Computed values

Q: What does LC-ωPBE-D3(BJ)/SMD//B3LYP-D4 give for B–O bond cleavage in B(OH)2-OSi(OH)3 (a borosilicate glass cluster model) by HF2⁻ in aqueous solution (associative pathway, 3 additional explicit waters, etchant concentration 1 mol/L) (remark: this method missed its lab check; a lower path may exist)?
A: The maximum Gibbs energy rise from the reactants or any minimum to a later transition state at 25 °C is 42.3 kJ mol⁻¹ and the log10 of the per-bond transition state theory rate in s⁻¹ at 25 °C in 1 M etchant is 5.4.

Task: estimate the DD-PBE0 result for self-localized holes in the peroxide configuration (q = +2) in an amorphous In-Zn-O network with 1 In to every 1 Zn (Fermi level at the conduction band minimum, against the perfect film) (remark: a learned potential made the glass; not checked against measurements, and a related check on crystals missed).
Answer: standard deviation over sites at the top of the valence band of the formation energy (charge +2) 0.50 eV

Task: estimate the harmonic transition-state theory on rev-vdW-DF2 result for the reaction Rh(acac)(cod)* → Rh(CH3C(O)CHC(CH2)O)(cod)* + H* on Rh(111) precovered with 10.2 Si per nm² (1.57 nm² cell, acac: acetylacetonate, cod: 1,5-cyclooctadiene) (remark: this method missed its lab check on clean surfaces' barriers; the barrier may be far too high, as the path may not begin at the reactant's lowest pose; only an estimate, as no saddle converged; may be too fast, as any rise to the separated fragments isn't counted).
Answer: log10 of the reactive sticking coefficient at 300 °C 0.0

Q: What does HSE06 ΔSCF on r2SCAN+rVV10 geometries give for a Si atom (in SiH2; bonded to 2 H, and to 2 O of the surface) of the adsorbed product of the step O-H* + O-SiH3* → (O)2SiH2* + H2 (earlier: SiH3(NiPr2) binds at O-H and loses NiPr2 as HNiPr2) on amorphous InGaZnO4 with 6.9 OH per nm² (coverage 0.86 per nm²) (remark: its lab check passed, but had no case like this; one small patch, and a learned potential made the glass; the surface is metastable, as it has a lower form; the product may have lower forms)?
A: The Si 2p3/2 BE (vs. E_vac of the adsorbate-free surface, one-point calibration to experiment) is 106.11 eV.

Task: estimate the PBEsol result for ZrO2 with the monoclinic P21/c structure, Fe acceptors on 6.25% of the cation sublattice, O-site vacancies (1.56%) providing charge compensation (fully relaxed, single Zr30Fe2O63 SQS).
Answer: ⟨ε^S⟩, static relative permittivity 21.2, smallest eigenvalue of the static ε_r tensor at zero strain change 17.9, intermediate principal clamped static permittivity ε^S 22.0 and largest principal static dielectric constant at fixed strain 23.6

Q: What does DD-PBE0 on HSE06 geometries give for Al on Hf's site in HfO2 [Pca21] (charge +1, spin 1, about C1 symmetry, nucleus: O with 1 Al at 1.94 Å and 3 Hf at 2.14 to 2.39 Å, 2.68 Å from the atom with the most spin) (remark: a lower, rearranged state exists; the electron may be partly the host's own)?
A: The ¹⁷O hyperfine coupling (A_xx + A_yy + A_zz)/3 is -2.12 MHz, the oxygen-17 anisotropic hyperfine constant b, defined by A∥ = a + 2b is -3.60 MHz and the net spin within the atom's Voronoi cell is 0.041 electrons.

Task: estimate the ωB97X-D3(BJ) result for the gas-phase reaction CoCp(CO) + Si(NH2)(OSiH3)3 → CoH(NHSi(OSiH3)3)Cp(CO) (second reactant: a molecular model of an amino group on oxide; surface modeled: silicon oxynitride).
Answer: entropy of activation at 298 K and 1 bar relative to the separated reactants on the triplet path -200.8 J/(mol K) and ZPE term in the triplet-channel enthalpy barrier referenced to infinitely separated reactants -9.7 kJ mol⁻¹

Q: What does collision-limit rate theory on r2SCAN-D4//ωB97X-D3(BJ) give for the homogeneous gas-phase protolytic reaction between ZnCl2 and N2H4 producing Zn(NH2NH)Cl and HCl (remark: the same calculation in ωB97M-V missed its lab check on rates; no saddle was found, and the real rate may be far lower)?
A: The log10 of an upper limit on the rate constant (cm³ molecule⁻¹ s⁻¹) at 100 °C in the high-pressure limit is -23.8, the log10 of an upper limit on the rate constant (cm³ molecule⁻¹ s⁻¹) at 200 °C in the high-pressure limit is -20.5, the log10 of an upper limit on the rate constant (cm³ molecule⁻¹ s⁻¹) at 300 °C in the high-pressure limit is -18.3 and the log10 of an upper limit on the rate constant (cm³ molecule⁻¹ s⁻¹) at 400 °C in the high-pressure limit is -16.8.

Task: estimate the LAK result for CaPtGe [Pnma] (r2SCAN structure, axes b < a < c).
Answer: ρλ along the a axis at constant λ 24.7 ×10⁻¹⁶ Ω m², ρ₀λ product along b (constant mean free path approximation) 13.7 ×10⁻¹⁶ Ω m², (ρ₀λ)_c, constant mean free path 17.3 ×10⁻¹⁶ Ω m² and ρλ product (constant mean free path, from the direction-averaged conductivity) 17.5 ×10⁻¹⁶ Ω m²

Task: estimate the r2SCAN+rVV10 result for Mg+Nb co-substituted GaN in the zinc blende structure (cation site fractions: Mg 16.7%, Nb 8.33%) (fully relaxed, single Ga36Mg8Nb4N48 SQS) (remark: not checked against measurements).
Answer: energy difference from the wurtzite phase, E − E_wurtzite 79.8 meV per formula unit

Task: estimate the B2GP-PLYP-D3(BJ)//ωB97X-D3(BJ) result for the gas-phase dissociative ionization e⁻ + ZnMe(StBu) → Zn(StBu) + CH3⁺ + 2 e⁻ (remark: not checked against measurements).
Answer: thermodynamic threshold (T = 0 K) 12.81 eV

Q: What does rev-vdW-DF2 give for the dissociation of adsorbed SiH4 into adsorbed SiH3 and H on Ni/Si-terminated NiSi(111) at a preadsorbed Si coverage of 2.6 nm⁻² (in-plane cell area 1.16 nm²)?
A: The Si-H separation at the saddle point for the dissociating bond is 1.75 Å, the modulus of the imaginary harmonic frequency of the transition structure on a rigid slab is 165 cm^-1, the total net Bader charge of the adsorbed species in the TS geometry is -0.02 e and the zero-point energy correction to the forward activation energy is -0.03 eV.